At the r2SCAN level, the (110) surface of TaNb7Mn16Sn8 (F-43m) shows a surface energy of 1.41 J/m^2.
According to r2SCAN, the (112) surface of Li2MnGe (I4/mmm) (remark: perhaps lowered by a distortion) has a surface energy of 0.42 J/m^2.
At the r2SCAN level, a monoclinic ZrNb<sub>3</sub>Mn<sub>8</sub>(112) slab (Cm, monoclinic) shows a surface energy of 2.35 J/m^2.
According to r2SCAN, the (210) surface of Cs2LaF5 (Pnma) has a surface energy of 0.31 J/m^2.
At the r2SCAN level, a rhombohedral MoFe<sub>3</sub>Al<sub>6</sub>Si<sub>2</sub>(0001) slab (R-3m, rhombohedral) shows a surface energy of 1.57 J/m^2.
According to r2SCAN, the (10-10) face of barringerite (diiron phosphide) has a surface energy of 1.84 J/m^2.
According to r2SCAN+rVV10, a monoclinic Tc<sub>2</sub>OBr<sub>2</sub>Cl<sub>4</sub>(201) slab (C2/m, monoclinic) (remark: perhaps lowered by a distortion) has a surface energy of 0.17 J/m^2.
At the r2SCAN level, a rhombohedral NbCr<sub>4</sub>C<sub>2</sub>N(01-15) slab (R-3m, rhombohedral) shows a surface energy of 1.98 J/m^2.
According to r2SCAN, the (112) surface of V3Mn20C6 (I4/mmm) has a surface energy of 2.02 J/m^2.
At the r2SCAN level, a tetragonal LiPd<sub>2</sub>Al(301) slab (I4/mmm, tetragonal) shows a surface energy of 1.44 J/m^2.
At the r2SCAN level, an orthorhombic Pd<sub>6</sub>CuCd<sub>5</sub>(100) slab (Immm, orthorhombic) shows a surface energy of 1.20 J/m^2.
According to r2SCAN+rVV10, an orthorhombic ordered Sr<sub>0.5</sub>Ca<sub>1.5</sub>PbSnPo<sub>3</sub>Te(001) slab (Fmmm, orthorhombic) has a surface energy of 0.38 J/m^2.
According to r2SCAN, an orthorhombic divanadium phosphide(111) slab (Amm2, orthorhombic) has a surface energy of 2.18 J/m^2.
According to r2SCAN, a cubic Mn<sub>3</sub>SnB(110) slab (Pm-3m, cubic) has a surface energy of 1.61 J/m^2.
At the r2SCAN level, the (10-10) surface of Hf4Fe7Co (P-62m) shows a surface energy of 2.66 J/m^2.
At the r2SCAN level, a hexagonal WRe<sub>3</sub>C<sub>2</sub>(10-12) slab (P-6m2, hexagonal) shows a surface energy of 3.85 J/m^2.
At the r2SCAN level, a monoclinic Cs<sub>2</sub>AuBi(001) slab (P2<sub>1</sub>/m, monoclinic) shows a surface energy of 0.25 J/m^2.
At the r2SCAN level, a tetragonal MnPtO<sub>4</sub>(100) slab (I4<sub>1</sub>md, tetragonal) shows a surface energy of 1.29 J/m^2.
At the PBEsol level, a hexagonal Ti<sub>3</sub>V<sub>2</sub>N<sub>5</sub>(10-12) slab (P6<sub>3</sub>/mmc, hexagonal) shows a surface energy of 2.02 J/m^2.
According to r2SCAN, a monoclinic SrCeBiAuO<sub>6</sub>(110) slab (Pm, monoclinic) has a surface energy of 0.58 J/m^2.
At the r2SCAN level, a tetragonal Ca<sub>4</sub>ScO<sub>4</sub>N(110) slab (I4/mmm, tetragonal) shows a surface energy of 0.77 J/m^2.
At the r2SCAN level, a rhombohedral ordered Zr<sub>0.5</sub>Ti<sub>0.5</sub>Mn<sub>2</sub>(20-25) slab (R3m, rhombohedral) shows a surface energy of 2.13 J/m^2.
At the r2SCAN level, a hexagonal Pd<sub>7</sub>B<sub>3</sub>(0001) slab (P6<sub>3</sub>mc, hexagonal) shows a surface energy of 1.61 J/m^2.
According to r2SCAN+rVV10, a monoclinic As<sub>4</sub>Te<sub>4</sub>(011) slab (P2<sub>1</sub>/c, monoclinic) has a surface energy of 0.22 J/m^2.
At the r2SCAN level, a trigonal LiSc<sub>2</sub>S<sub>3</sub>(10-13) slab (P-3m1, trigonal) shows a surface energy of 0.57 J/m^2.
According to r2SCAN, a trigonal ZrTi<sub>3</sub>Cr<sub>2</sub>Mn<sub>3</sub>Fe<sub>3</sub>(0001) slab (P3m1, trigonal) has a surface energy of 2.36 J/m^2.
At the r2SCAN level, a cubic Mn<sub>3</sub>Sn(111) slab (Pm-3m, cubic) shows a surface energy of 1.06 J/m^2.
According to r2SCAN, a tetragonal YFe<sub>2</sub>B<sub>2</sub>(104) slab (I4/mmm, tetragonal) has a surface energy of 2.16 J/m^2.
At the r2SCAN level, an orthorhombic CoPd<sub>5</sub>Ge<sub>2</sub>Si(140) slab (Amm2, orthorhombic) shows a surface energy of 1.41 J/m^2.
According to r2SCAN, the (11-23) surface of Sm2Mn2Co15 (R-3m) has a surface energy of 2.01 J/m^2.
At the r2SCAN level, a cubic LiMnCoGe(100) slab (F-43m, cubic) shows a surface energy of 1.48 J/m^2.
At the r2SCAN level, a hexagonal Ta<sub>2</sub>OsC(20-21) slab (P6<sub>3</sub>/mmc, hexagonal) shows a surface energy of 2.52 J/m^2.